DFT results

r²SCAN+rVV10 run on In(101) on CaO(001) (rock salt structure) finished: spacing = 2.78 Å
r²SCAN+rVV10 run on interface between Rh(111) and baddeleyite-structured ZrO2(111) finished: spacing = 1.68 Å
r²SCAN+rVV10 run on interface between Au(111) and NaF(110) finished: spacing = 2.67 Å
r²SCAN+rVV10 run on interface between Rh(001) and LiCl(001) finished: spacing = 2.55 Å
r²SCAN+rVV10 run on interface between CuPd(110) and CaCO3(10−14) finished: spacing = 2.32 Å
r²SCAN+rVV10 run on interface between Co(0001) and BiOCl(001) finished: spacing = 2.49 Å
r²SCAN+rVV10 run on interface between Nb(110) and K-terminated KMgF3(001) (remark: the interface didn't stay intact) finished: spacing = 2.47 Å
r²SCAN+rVV10 run on Cu(001) on TiO2(110) (rutile structure) finished: spacing = 1.69 Å
r²SCAN+rVV10 run on interface between Fe(110) and tetragonal zirconia-structured ZrO2(101) finished: spacing = 1.51 Å
r²SCAN+rVV10 run on interface between Sn(100) and graphite-structured C(0001) finished: spacing = 3.53 Å
r²SCAN+rVV10 run on Ga(010) on BeO(11−20) (wurtzite structure) finished: spacing = 2.72 Å
r²SCAN+rVV10 run on Pt(111) on Pd2Si(10−11) (Fe2P structure) finished: spacing = 1.83 Å